According to LAK on r2SCAN geometries, a Ga atom (neighbours O at 1.82, 1.87 and 1.87 Å; H at 1.53 Å; nearest metal Ga at 3.13 Å; 1.53 Å from the defect) at interstitial H (charge -1; as H on metal; nearest metals Ga at 1.5 Å, In at 2.2 Å, Ga at 2.7 Å, Ga at 3.1 Å and Ga at 3.2 Å) in amorphous indium-gallium oxide (1:5 In:Ga) (remark: such values missed their lab check; a learned potential made the glass; usually not the lowest form at this charge; the sign means little, as η is near 1) has a gallium-71 quadrupolar coupling C_Q of -20.2 MHz and an EFG asymmetry parameter η of 0.93.
According to LAK on r2SCAN geometries, a Ga atom (bonded to 4 O; to 5 O without the defect; 3.20 Å from the defect) at interstitial H (charge -1; as a hydroxyl; nearest metals In at 2.6 Å, In at 2.6 Å, Ga at 2.7 Å, Ga at 2.8 Å and Ga at 3.0 Å) in amorphous 1:2:1 indium-gallium-zinc oxide (remark: such values missed their lab check; a learned potential made the glass; metals trap two of the electrons, and in HSE06 such forms are almost never as stable as charge +1; includes a lasting rearrangement of the glass) has a gallium-71 quadrupolar coupling C_Q of 9.9 MHz.
According to HSE06 on r2SCAN geometries, a Ga atom (bonded to 5 O; 1.99 Å from the defect) at an O vacancy with one H 3.9 Å away (charge -1; as H on metal; the missing O was bonded to 1 Ga and 3 Zn; the metals nearest to the vacant site are Ga at 1.6 Å, Zn at 1.6 Å, Ga at 2.0 Å, Ga at 3.2 Å and Ga at 3.3 Å) in amorphous 1:3:2 indium-gallium-zinc oxide (remark: such values missed their lab check; a learned potential made the glass; it may ionize in a larger cell; metals trap two of the electrons, and in HSE06 such forms are almost never as stable as charge +1) has a gallium-71 quadrupolar coupling C_Q of -16.0 MHz.
According to r2SCAN with semicore states, a Ga atom (bonded to 4 O at 1.77 to 1.87 Å) in amorphous Ga₂O₃ (defect-free, quenched sample 8) (remark: such values missed their lab check; a learned potential made the glass) has a gallium-71 quadrupolar coupling C_Q of 23.8 MHz.